First-principles data

compound & symmetry & system & theory & remark & result & measured \\
\hline
orthorhombic PbZrS$_{3}$ & Pnma, #62 & - & the study of doping limits (r2SCAN, against HSE06's band edges) & - & n-type pinning energy below the CBM -0.16 eV; p-type Fermi-level pinning energy above the valence-band maximum 0.39 eV; higher of the two doping limits, each measured into the gap from its band edge 0.39 eV & - \\
rhombohedral Y$_{2}$SnI$_{2}$ & R$\bar{3}$m, #166 & - & r2SCAN+rVV10 & - & mean atomic volume 35.0 Å3/atom & - \\
monoclinic Sc$_{3}$SbS & C2/c, #15 & (101)-oriented surface & r²SCAN & - & E$_{surf}$ 0.81 J/m^2 & - \\
hexagonal Er$_{2}$Rh$_{12}$Ge$_{7}$ & P$\bar{6}$, #174 & - & r²SCAN & - & mean atomic volume 15.5 Å3/atom & - \\
orthorhombic CuAlSeS & I2$_{1}$2$_{1}$2$_{1}$, #24 & - & r²SCAN & - & mean atomic volume 19.9 Å3/atom & - \\
cubic Cu$_{2}$O & Fm$\bar{3}$m, #225 & non-spin-polarized & r²SCAN & - & heat of formation 0.06 eV atom⁻¹ & Cu2O (cuprite, Pn-3m): formation enthalpy -168.6 kJ/mol (298 K) \\
ZrTc2 & P63/mmc & (21-30) surface & r²SCAN & - & E$_{surf}$ 2.65 J/m^2 & - \\
tetragonal MnCo$_{3}$Ga$_{4}$ & P4/mmm, #123 & (104)-oriented surface, slab: large & r²SCAN & - & E$_{ads}$(F) from r2SCAN -0.967 eV & - \\
monoclinic BeGeAsP & Cc, #9 & - & a search for surface states (r2SCAN) & - & calculated in-gap extent of unoccupied surface states below the bulk CBM 0.41 eV; calculated energy by which filled surface states extend into the bandgap 0.00 eV; calculated total extent of surface states into the band gap 0.41 eV & - \\
triclinic TlAg$_{7}$B$_{24}$O$_{40}$ & P1, #1 & - & r2SCANh & - & heat of formation -2.22 eV atom⁻¹ & - \\
monoclinic CaSbS$_{2}$Br & C2/m, #12 & (201)-oriented surface & r2SCAN+rVV10 & - & E$_{surf}$ 0.37 J/m^2 & - \\
monoclinic Zr$_{4}$N$_{5}$ & C2/m, #12 & Ga at an interstitial site ($\mathrm{Ga_{i}}$) & r²SCAN & with one Zr atom pushed out of its site, with the framework broken & binding energy of an extra gallium atom to the host lattice -1.75 eV & - \\
hexagonal GdAgGe & P$\bar{6}$2m, #189 & - & r²SCAN & the magnetic order is undecided & magnetization M 0.00 Bohr magnetons per atom & - \\
Pd5Se4 & P21/c & - & a learned potential, on slabs that it relaxed and DFT didn't & - & Wulff-averaged surface energy from slabs optimized by a machine learning interatomic potential without DFT relaxation 1.03 J/m^2; Wulff area fraction of the main facet family from slabs relaxed with a machine-learning potential but not with DFT 17 %; equilibrium morphology flatness from MLFF-optimised slabs without DFT re-optimisation 1.254; Wulff shape elongation (MLIP-relaxed slabs, no DFT relaxation) 1.12; Wulff particle sphericity Ψ (surface slabs relaxed by a machine-learning force field, not DFT) 0.95 & - \\
ScPd8 & I4/mmm & - & r2SCAN+rVV10 & - & magnetization M 0.00 Bohr magnetons per atom & - \\
B1 YS & - & - & r²SCAN & - & theoretical density 4.76 g/cm^3; formation energy with respect to competing phases -28 meV per atom; crystal binding energy relative to isolated atoms 5.80 eV atom⁻¹; N(E$_{F}$) 0.45 per eV per atom & density 4.92 g/cm³ (cubic) \\
monoclinic ordered In$_{0.5}$Ga$_{0.5}$AlO$_{3}$ & Cm, #8 & - & r²SCAN & - & theoretical density 5.15 g/cm^3; formation energy with respect to competing phases 65 meV per atom; crystal binding energy relative to isolated atoms 5.52 eV atom⁻¹ & - \\
La4CoCu3 & Pm & - & r2SCAN+rVV10 & - & mean energy for a set of vacant lattice sites 1.30 eV & - \\
rhombohedral CsSbTe$_{2}$ & R$\bar{3}$m, #166 & (10$\bar{1}$4)-oriented surface & r2SCAN+rVV10 & - & E$_{surf}$ 0.23 J/m^2 & - \\
hexagonal ThFe$_{3}$Al$_{2}$ & P6/mmm, #191 & - & r²SCAN & - & theoretical density 7.64 g/cm^3; formation energy with respect to competing phases 54 meV per atom; crystal binding energy relative to isolated atoms 4.72 eV atom⁻¹; N(E$_{F}$) 0.68 per eV per atom & - \\
triclinic Ni$_{2}$Pt$_{3}$ & P$\bar{1}$, #2 & (1$\bar{1}$2)-oriented surface & r²SCAN & - & work function 5.22 eV & - \\
rhombohedral Li$_{16}$Mn$_{7}$MoTe$_{8}$O$_{48}$ & R3, #146 & - & r2SCAN+U & - & mean atomic volume 9.5 Å3/atom & - \\
Ca5Ni2Sb & I4/mcm & (102) surface, no spin & GGA-PBEsol & - & E$_{surf}$ 0.71 J/m^2 & - \\
orthorhombic ScTi$_{2}$Pb & Cmcm, #63 & - & GGA-PBEsol & - & heat of formation -0.28 eV atom⁻¹ & - \\